First-principles data

[DFT (PBEsol)] TiTa2Nb3Ru6 in #107, neutral Ta vacancy (next to 1 Nb, 8 Ru, 4 Ta and 1 Ti), 24-atom simulation cell, with respect to the elemental phases: defect formation energy = 2.16 eV
[mBEEF] lithium titanium pyrophosphate (LiTiP2O7) in #4, As dopant on a P site (site 2 of 2), on 1 of 8 sublattice sites: net spin moment of the cell = 2 μB, largest spin moment on one atom = 0.955 μB
[AM05] V3Ga2N in #213, O dopant on a N site, on 1 of 4 sublattice sites: density of states within about 0.4 eV of the Fermi level = 0.709 states/eV per atom
[mBEEF] In4GaAl2As7 in P1, neutral As vacancy (site 3 of 7), 28-atom cell, from the pure elements (remark: doubtful: it includes the strain energy of another functional's geometry): defect formation energy = 3.86 eV
[rMS-RPBEl] cobalt monosilicide (CoSi) in #62, (100)-oriented surface, 5.3 Å thick layer: density of states within about 0.2 eV of the Fermi level = 0.458 states/eV per atom, spin polarisation near the Fermi level = -24.44 %, largest spin moment on one atom = 1.144 μB
[r2SCAN meta-GGA] Si2GeO6 in Ima2: energy of formation = -2.61 eV per atom
[r²SCAN+SOC] ε-Au3In(001) slab, 10.3 Å thick layer: density of states within about 0.2 eV of the Fermi level = 0.327 states/eV per atom
[DFT-LDA] Sc6GeTe5(010) slab in #12, 18.3 Å thick layer (remark: doubtful: it includes the strain energy of another functional's geometry): surface energy = 0.81 J/m²
[DFT-LDA] Sr3NbAl2O9 in P-3m1, neutral Nb-on-Al antisite, 45-atom cell: density of states within about 0.4 eV of the Fermi level = 0.242 states/eV per atom
[HSE06 hybrid DFT] URuB4(010) slab in #65, 14.0 Å thick layer (remark: doubtful: it includes the strain energy of another functional's geometry): surface energy = 3.05 J/m²
[r²SCAN+D3(BJ)-ATM] Hf8C4N in #166, Si dopant on a C site (site 1 of 2), on 1 of 8 sublattice sites: density of states within about 0.4 eV of the Fermi level = 0.354 states/eV per atom
[HSE06 hybrid DFT] Ti3HfCN3 in #38, neutral N vacancy (next to 1 Hf and 5 Ti), 32-atom simulation cell, with respect to the elemental phases (remark: doubtful: it includes the strain energy of another functional's geometry): defect formation energy = 2.80 eV
[DFT-LDA] CsK2ScP2O8 in #164, neutral H interstitial, 28-atom simulation cell, with respect to the elemental phases (remark: doubtful: it includes the strain energy of another functional's geometry): defect formation energy = 2.29 eV
[r2SCAN meta-GGA] FeAuSb4 in P21/c: density of states within about 0.4 eV of the Fermi level = 0.507 states/eV per atom
[PET-OMat-S (machine-learned potential)] ZrNiGa in #189, Y dopant on a Zr site, on 1 of 9 sublattice sites: substitution energy = 0.10 eV
[HSE06 hybrid DFT] BaMg2PtAu in #107, neutral C interstitial, 25-atom simulation cell, with respect to the elemental phases (remark: doubtful: it includes the strain energy of another functional's geometry): defect formation energy = 2.05 eV
[r2SCAN meta-GGA] Ca4OCl6 in #186, S dopant on an O site, on 1 of 4 sublattice sites: substitution energy = 3.20 eV
[r²SCAN+D3(BJ)-ATM] TiNb2Mo3(010) slab in #35, 9.0 Å thick layer: surface energy = 2.82 J/m²
[PET-OMat-S (machine-learned potential)] germanium (Ge) in #96, (100)-oriented surface, H-terminated 14.8 Å slab: surface energy relative to the bulk and H2 molecules = 0.328 J/m²
[r2SCAN meta-GGA] Ba2Zn2O2SeTe in #156, As dopant on a Se site, on 1 of 4 sublattice sites: lattice constant a = 4.234 Å, lattice constant c = 12.63 Å, mean distance from the doped site to its 3 nearest neighbours = 2.491 Å, change in volume per atom = 0.239 %
[DFT-LDA] potassium borohydride (KBH4) in #137 (remark: doubtful: it includes the strain energy of another functional's geometry): energy of formation = -0.46 eV per atom [measured: KBH4 (Fm-3m): formation enthalpy = -227.4 kJ/mol (298 K)]
[SCAN+rVV10] orthorhombic tungsten trioxide in #60 (remark: doubtful: it includes the strain energy of another functional's geometry): energy of formation = -2.29 eV per atom [measured: WO3 (yellow, P21/c): formation enthalpy = -840 kJ/mol (298 K)]
[PET-MAD-S 1.6+D3(BJ) (machine-learned potential)] ZrTeS4 in #12, 2D form, N = 5 layers: cleavage energy = 0.36 J/m²
[optB88-vdW] ditantalum silicide (Ta2Si) in #140, Ti dopant on a Ta site, on 1 of 16 sublattice sites (remark: doubtful: it includes the strain energy of another functional's geometry): substitution energy = -0.36 eV